Computed values

Formula  Case  Functional  Remark  Lowest formation energy of an interfacial Rh vacancy (against bulk Rh) [eV]
coincidence interface of Rh(111) with Ti(0001)  near-coincidence match 16:13, rotated through 13.9°, Ti layer strained in plane by 1.6% and 1.6%  r2SCAN  an idealized interface  1.39